Simulation summary

Co2Si (P63/mmc) was studied in AM05, where its density of electronic states g(E) within roughly 0.2 eV on either side of the Fermi level equals 0.900 states/eV per atom.
MgPd3 (Pmmn, no. 59) (P = 6 GPa) was studied in PBEsol, where its density of electronic states g(E) within roughly 0.2 eV on either side of the Fermi level equals 0.746 states/eV per atom.
Within HSE06, Ni7Sn (P-6m2, no. 187) is found to have a density of electronic states g(E) within roughly 0.2 eV on either side of the Fermi level of 0.292 states/eV per atom, a spin polarisation of the electronic states near the Fermi level of -15.13 % and a largest local magnetic moment (spin contribution) of 0.965 μB.
Nb7Ta2 (C2/m, no. 12) (P = 6 GPa) was studied in LDA, where its density of electronic states g(E) within roughly 0.2 eV on either side of the Fermi level equals 1.409 states/eV per atom.
Within rev-vdW-DF2, Ti2PdNiSi4 (Pm) (-1.2% uniaxial strain along [010]) is found to have a density of electronic states g(E) within roughly 0.2 eV on either side of the Fermi level of 0.409 states/eV per atom.
Within HSE06, Sr2WTiO6 (C2/m) is found to have a density of electronic states g(E) within roughly 0.2 eV on either side of the Fermi level of 0.242 states/eV per atom.
Within LDA, Au2PdZn5 (I4/mmm, no. 139) is found to have a density of electronic states g(E) within roughly 0.2 eV on either side of the Fermi level of 0.210 states/eV per atom.
Within PBEsol, Al3Cu3Ir2 (P3m1, no. 156) (biaxial ε∥ = +1%, (0001) plane) is found to have a density of electronic states g(E) within roughly 0.2 eV on either side of the Fermi level of 0.320 states/eV per atom and an elastic strain energy of 2.509 meV atom⁻¹.
Cr3Cu (Cmmm, no. 65) was studied in HSE06, where its density of electronic states g(E) within roughly 0.2 eV on either side of the Fermi level equals 0.563 states/eV per atom and its Fermi-surface average of vF equals 4.951 10⁵ m/s.
Within r2SCAN, CrNiPd6 (P4/mmm) (remark: not the ground state) is found to have a density of electronic states g(E) within roughly 0.2 eV on either side of the Fermi level of 1.461 states/eV per atom, a spin polarisation of the electronic states near the Fermi level of -4.66 % and a largest local magnetic moment (spin contribution) of 3.271 μB.
Ag2La3NiSn3 (P-62m, no. 189) was studied in r2SCAN, where its density of electronic states g(E) within roughly 0.2 eV on either side of the Fermi level equals 0.654 states/eV per atom, its Voigt–Reuss–Hill shear modulus equals 31.68 GPa, its Hill Young's modulus EH equals 82.62 GPa, its C11 equals 107.0 GPa, its C12 equals 45.77 GPa and its C13 equals 56.18 GPa.
MgZnPt6 (Fm-3m) (-1.6% biaxial strain in the (111) plane) was studied in BEEF-vdW, where its density of electronic states g(E) within roughly 0.2 eV on either side of the Fermi level equals 0.950 states/eV per atom, its elastic strain energy equals 8.545 meV atom⁻¹ and its average of the two in-plane principal stresses (tension taken as positive) equals -5.757 GPa.